DFT results

crystal; space group; system; theory; remark; initial-state Zr 3d binding-energy shift from the perfect crystal (one atom 2.7 Å from the defect's centre) [eV]; initial-state Zr 3d binding-energy shift from the perfect crystal (one atom 2.9 Å from the defect's centre) [eV]; initial-state Zr 3d binding-energy shift from the perfect crystal (one atom 3.4 Å from the defect's centre) [eV]
monoclinic ZrO2; P21/c; Ca on Zr's site next to a vacancy of O, charge -2, on the O site with 3 Zr at 2.05 to 2.16 Å; r²SCAN; such values missed their lab check, which had only other elements; -1.05; -0.82; -0.50